First-principles data

According to r2SCAN+rVV10, the hexagonal WC (10-10)/cubic GaSb (110) interface, fit 2 (remark: this method failed a lab check: work of separation) has a work of separation of 1.47 J/m².
According to r2SCAN+rVV10, the cubic ScPd3 (100)/rock-salt NaI (100) interface has a shortest distance across of 2.81 Å and an interface dipole of 1.42 eV.
According to r2SCAN+rVV10, the D03 LaMg3 (100)/cubic CaO (100) interface (remark: this method failed a lab check: work of separation) has a work of separation of 0.895 J/m².
At the r2SCAN+rVV10 level, F-43m GaAs(110) on Pnnm FeP2(010), fit 2 shows a work of separation of 1.08 J/m², a shortest distance across of 2.28 Å and an interface dipole of -0.689 eV.
According to r2SCAN+rVV10 with HSE06 band edges, R-3m PdCoO2(0001) on Pmc21 AlGaN2(100) [wurtzite (11-20)] (remark: this method failed a lab check: a barrier's change between two metals on one substrate) has an electron barrier of 2.67 eV and a hole barrier of 1.72 eV.
At the r2SCAN+rVV10 level, the cubic RbCl (100)/tetragonal AgYTe2 (100) interface shows a work of separation of 0.127 J/m², a shortest distance across of 3.62 Å and an interface dipole of -0.0779 eV.
At the r2SCAN+rVV10 with HSE06 band edges level, F-43m CdSe(110) on R-3m CuInO2(01-12) shows a valence offset (film less substrate) of -0.0129 eV and a conduction offset (film less substrate) of -0.309 eV.
At the r2SCAN+rVV10 level, the Ir (001)/HfSiO4 (101) (zircon type) interface (remark: this method failed a lab check: a work of adhesion's change between two substrates) shows a work of separation of 1.87 J/m², a work of adhesion (at most twice the metal's surface energy) of 1.87 J/m² and a contact angle of 118 degrees.
At the r2SCAN+rVV10 level, P63mc BeO(10-10) on R-3m KErS2(10-14) shows a work of separation of 1.18 J/m², a shortest distance across of 2.28 Å and an interface dipole of 0.795 eV.
At the r2SCAN+rVV10 with HSE06 band edges level, cubic SrTiO3 (110) on an orthorhombic La2TiO5 (001) substrate shows a valence offset (film less substrate) of 0.536 eV and a conduction offset (film less substrate) of -1.22 eV.
According to r2SCAN+rVV10 with HSE06 band edges, SiO2 (101) (P41212) on a trigonal Se (10-10) substrate has a valence offset (film less substrate) of -4.13 eV and a conduction offset (film less substrate) of 1.85 eV.
At the r2SCAN+rVV10 level, the Mg (10-10)–ML WSi2N4 interface shows a unrelaxed work of separation of 0.235 J/m², a spacing of 3.50 Å, a work function of the contact of 3.68 eV and a change of vacuum level on adding the sheet of -0.380 eV.
According to r2SCAN+rVV10, BeGeN2 in P41212 has a work of adhesion to Ag(111) by r2SCAN+rVV10 of 1.54 J/m², an energy of the interface with Ag(111) by r2SCAN+rVV10 of 1.34 J/m² and a wetting ratio with Ag(111) by r2SCAN+rVV10 of 0.66.
At the r2SCAN+rVV10 level, the L21 Co2FeAl (100)/tetragonal Ba2SnO4 (001) interface shows a shortest distance across of 2.01 Å and an interface dipole of 3.16 eV.
At the r2SCAN+rVV10 level, the cubic Co2MnSi (111)/cubic C (110) interface, fit 3 shows a shortest distance across of 2.00 Å.
According to r2SCAN+rVV10, the trirutile Bi2MgO6 (101)/rhombohedral Ga2O3 (01-12) interface, fit 2 has a work of separation of 1.95 J/m², a shortest distance across of 1.91 Å and an interface dipole of -0.0322 eV.
According to r2SCAN+rVV10, the rutile IrO2 (110)/cubic NaF (100) interface has a shortest distance across of 2.09 Å and an interface dipole of 3.03 eV.
According to HSE06 with r2SCAN's spin-orbit shift, PtTeSe on WS2 has a theoretical lower sheet's gap of 2.04 eV and a theoretical upper sheet's gap of 1.13 eV.
According to r2SCAN+rVV10, the hexagonal Ru (0001)/monoclinic HfO2 (10-1) interface, fit 2 has a shortest distance across of 2.03 Å and an interface dipole of 0.946 eV.
At the r²SCAN level, Cr3Si on top of GaP (110) shows an interface energy of 2.00 J/m².
According to r2SCAN+rVV10 with HSE06 band edges, Fm-3m LiBr(100) on P-62m SrP(10-10) has a valence offset (film less substrate) of -3.84 eV and a conduction offset (film less substrate) of 1.16 eV.
According to r2SCAN+rVV10, P63mc CdBr2(0001) [4H polytype] on P63mc CdS(10-10) has a work of separation of 0.253 J/m², a shortest distance across of 3.27 Å and an interface dipole of -0.584 eV.
According to r²SCAN, cubic spinel zinc indate has a net magnetic moment of 0.00 μB/atom.
According to r²SCAN, Hf3N in R-3m has a shear modulus of 92 GPa and a Young's modulus of 231 GPa.